| compound | symmetry | system | method | remark | surface formation energy [J/m2] | measured |
|---|---|---|---|---|---|---|
| SrMn₂As₂ | I4/mmm | (001)-oriented surface | r2SCAN | - | 0.6 | - |
| In₂TeS₄ | I4/m | (101)-oriented surface | r2SCAN+rVV10 | - | 0.5 | - |
| LN-type ZnSnO₃ | - | (011̄2)-oriented surface | r2SCAN | may be polar | 1.6 | - |
| GaSe | Pnnm | (010)-oriented surface | r2SCAN+rVV10 | - | 0.5 | - |
| K3NaAg4(NO3)4F4 | Pm | (031) surface | r2SCAN | may be polar | 0.2 | - |
| TaBeB | P6₃/mmc | (112̄4)-oriented surface | r2SCAN | - | 3.7 | - |
| ZrO₂ | C2/c | (110)-oriented surface | r2SCAN | - | 0.7 | ZrO2 (monoclinic, P21/c): mean surface energy = 2.9 J/m² (surface enthalpy, hydrated surface, averaged over facets, calorimetry on nanoparticles) |
| Ni₆CuGa | P4/mmm | (111)-oriented surface | r2SCAN | - | 2.1 | - |